HISS gives an O vacancy with Mg in place of Hf beside it near the interface of amorphous HfO2 on amorphous SiO2 (0.3 Å into the amorphous HfO2 from interface 1) (remark: one site in one model; a metastable level in HSE06; the same calculation in HSE06 missed its lab check) a (-1/-2) charge transition level above the a-HfO₂ VBM of 4.23 eV.